First-principles data

According to optPBE-vdW, TiHfMoSi₆ (space group P2) has a formation energy per atom of -0.38 eV per atom. At the r2SCAN meta-GGA level, BaSrPd2P2 (space group P-3m1) shows a formation energy per atom of -1.10 eV per atom. According to DFT-LDA, Ba₂IrH₅ (space group I4mm) (remark: doubtful: it includes the strain energy of another functional's geometry) has a formation energy per atom of -0.67 eV per atom. According to DFT (PBEsol), Mg3Y2Hf (space group P4/mmm) has a formation energy per atom of 0.03 eV per atom. At the HSE06 hybrid DFT level, Ti₃GaB (space group Cmcm) shows a formation energy per atom of -0.52 eV per atom. At the DFT (PBEsol) level, SrCu3 (space group R-3m) shows a formation energy per atom of -0.04 eV per atom. At the HSE06 hybrid DFT level, YScCdAg (space group P4mm) (remark: doubtful: it includes the strain energy of another functional's geometry) shows a formation energy per atom of -0.34 eV per atom. According to HSE06 hybrid DFT, Zn2CdHg3O6 (space group P1) has a formation energy per atom of -0.72 eV per atom. According to DFT (PBEsol), La₃As₂P (space group P-3m1) has a formation energy per atom of -1.54 eV per atom. At the PET-MAD-S 1.6 (machine-learned potential) level, Al₄PAs₂Sb (space group R3m) shows a formation energy per atom of -0.51 eV per atom. At the r2SCAN-L level, Pt₂AgSn (space group Fm-3m) shows a formation energy per atom of -0.22 eV per atom. At the DFT (PBEsol) level, ScGaAlN₃ (space group Imm2) shows a formation energy per atom of -1.12 eV per atom. At the SevenNet-0+D3(BJ) (machine-learned potential) level, Na₃GaP₂O₈ (space group C2/m) shows a formation energy per atom of -2.30 eV per atom. According to rev-vdW-DF2, Zr₂PdAl₃ (space group R-3m) has a formation energy per atom of -0.69 eV per atom. At the r2SCAN meta-GGA level, Au2CdGeS3Se (space group Cm) shows a formation energy per atom of -0.29 eV per atom. According to HSE06 hybrid DFT, platinum digermanide (space group Pnnm) has a formation energy per atom of -0.41 eV per atom.